First-principles data

Compound; Space group; Case; Method; Remark; Result
ordered TiSi0.5Ge0.5; Pmmm; (001) in-plane biaxial strain of +0.5%; DFT (PBEsol); -; density of states N(E) averaged over approximately E_F ± 0.2 eV 0.618 states/eV per atom
ZrN; P6_3/mmc; (11-20) in-plane biaxial strain of -1.5%; DFT (r2SCAN); -; "density of states N(E) averaged over approximately E_F ± 0.2 eV 0.247 states/eV per atom; energy difference ΔE with respect to the unstrained lattice 10.19 meV atom⁻¹; mean in-plane normal stress in the tension-positive convention -9.024 GPa"
Nb2MoN3; P-6m2; -; DFT (r2SCAN); -; density of states N(E) averaged over approximately E_F ± 0.2 eV 0.371 states/eV per atom
Ag3SbAs2Cl2; Fmm2; external pressure of 3 GPa; RPBE; doubtful; density of states N(E) averaged over approximately E_F ± 0.2 eV 0.260 states/eV per atom